Calculated properties

amorphous SiO$_{2}$ bearing 1.4 free OH groups per nm², reaction Si* + Hdmae(g) → Si(dmae)* + H* (on O) (dmae = 2-dimethylaminoethoxide) at a top Si atom (originally bonded to 4 O), 1.45 nm² cell / rev-vdW-DF2//r²SCAN+rVV10 (remark: not checked against measurements; one patch of a glass that a learned potential made; the site is in a strained three-membered ring; the surface is metastable, as it has a lower form) / reaction energy of the ligand's uptake -2.77 eV
low-density non-crystalline InGaZnO$_{4}$ (mass density 5.53 g/cm³), O atom (neighbours Ga at 1.81 Å (which has 5 O), Zn at 1.92 Å (4 O), Zn at 1.93 Å (4 O); 3.36 Å from the defect) at an O vacancy (charge 0; the missing O was bonded to 2 In and 1 Ga; nearest metals Ga at 1.2 Å, In at 1.8 Å, In at 2.6 Å, Ga at 3.3 Å and Zn at 3.6 Å) / LAK ΔSCF on r²SCAN geometries (remark: not checked against measurements; a learned potential made the glass) / core-level O 1s binding-energy shift (relative to its element's mean in the defect-free film) -1.14 eV
the reaction SiHF2* → SiF2* + H* on Si/Ti-terminated C54-TiSi2(131) (axes a < b < c) / rev-vdW-DF2 (remark: not checked against measurements) / reaction energy (each species adsorbed separately) 0.14 eV
hydroxylated alpha-phase Al$_{2}$O$_{3}$ (0001) with 15.3 × 10¹⁴ bridging OH groups per cm², Cl atom (bonded to Si; accepting 2 H bonds from O; one of 2 alike) of intact adsorbed Si2Cl6, coverage 0.73 per nm² / PBEsol ΔSCF on r²SCAN+rVV10 geometries (remark: not checked against measurements; partly dissociated, with a bond stretched by over 18%; a bond of the surface opens) / core-level Cl 2p3/2 binding-energy shift (relative to Cl bonded to Si in gaseous Si2Cl6) -4.14 eV
Y + Ba system (two neutral atoms in free space), lowest electronic state found, head-on collision, by centre-of-mass energy / scalar-relativistic Hartree-Fock (remark: not checked against measurements) / distance of closest approach (at 1 eV) 2.703 Å / distance of closest approach (at 3 eV) 2.382 Å / distance of closest approach (at 10 eV) 1.993 Å / distance of closest approach (at 30 eV) 1.653 Å / distance of closest approach (at 100 eV) 1.295 Å / distance of closest approach (at 300 eV) 0.987 Å
bare (111) face of platinum, reaction HfCp2Me2 → C12H15Hf* + H* (by C-H scission; HfCp2Me2 = bis(cyclopentadienyl)dimethylhafnium), 1.07 nm² cell, gas at 10 Pa / transition-state theory on r²SCAN+rVV10 (remark: this method missed its lab check on sticking probabilities; a lower, reacted state exists; its electronic state is in doubt; with estimated vibrations) / log10 of the net rate per site in s⁻¹, ignoring competing reactions (150 °C) 4.1 / log10 of the net rate per site in s⁻¹, ignoring competing reactions (250 °C) 4.1 / log10 of the net rate per site in s⁻¹, ignoring competing reactions (350 °C) 4.1 / log10 of the net rate per site in s⁻¹, ignoring competing reactions (450 °C) 4.0
abstraction reaction Al(CH$_{3}$)$_{2}$Cl + Cl → Al(CH$_{2}$)(CH$_{3}$)Cl + HCl in the gas phase / PW6B95-D3(BJ)//ωB97X-D3(BJ) (remark: the same calculation in ωB97M-V missed its lab check on activation energies; the saddle lies below the separated products) / activation enthalpy at 298 K (from separated reactants, doublet path) -37.5 kJ/mol
adsorbate-free W (110) facet, N atom (bonded to 4 W of the surface) of reacted NO (split into N (on W) and O (on W)), coverage 0.88 per nm² / r²SCAN ΔSCF on r²SCAN+rVV10 geometries (remark: not checked against measurements; other products may be lower) / core-level N 1s binding-energy shift (relative to N bonded to 3 H in gaseous NH3, after adding the adsorbate-free surface's work function) -3.96 eV / initial-state part of the N 1s shift (relative to N bonded to 3 H in gaseous NH3, after adding the adsorbate-free surface's work function) 1.63 eV / final-state (screening) part of the N 1s shift (relative to N bonded to 3 H in gaseous NH3, after adding the adsorbate-free surface's work function) -5.59 eV
gaseous SF2Cl, name: chlorodifluorosulfur / binary-encounter-Bethe (BEB) theory on Hartree-Fock orbitals with an ωB97M-V threshold (remark: not checked against measurements) / electron-impact ionization rate coefficient (Maxwellian electrons, kT = 2 eV) 9.6e-17 m³/s / electron-impact ionization rate coefficient (Maxwellian electrons, kT = 3 eV) 9.4e-16 m³/s / electron-impact ionization rate coefficient (Maxwellian electrons, kT = 5 eV) 7.2e-15 m³/s / electron-impact ionization rate coefficient (Maxwellian electrons, kT = 10 eV) 4.3e-14 m³/s
α-SnO (P4/nmm), interstitial Pd, in the growth that favours it most, with chemical potentials relative to the elements of -1.1 eV for Pd / r²SCAN+rVV10 with HSE06 band edges (remark: an unsure finite-size correction; a lower state may be missing; not checked against measurements) / formation energy with Fermi level at valence band top (charge +2) 2.96 eV / formation energy with Fermi level at valence band top (charge 0) 2.46 eV / formation energy with Fermi level in mid gap 2.46 eV
gaseous MnO2F⁻, quartet, anion of: fluorodioxomanganese / ωB97X-D3(BJ) (remark: a ground state's spin is unsure) / Mn-O distance (center to ligand) 1.617 Å / Mn-F distance 1.811 Å / F-Mn-O angle 120 degrees / O-Mn-O angle 120 degrees
the gas-phase dissociative ionization e⁻ + AlBr2I → AlBr2 + I⁺ + 2 e⁻ / B2GP-PLYP-D3(BJ)//ωB97X-D3(BJ) (remark: not checked against measurements) / thermochemical threshold energy at 0 K 13.65 eV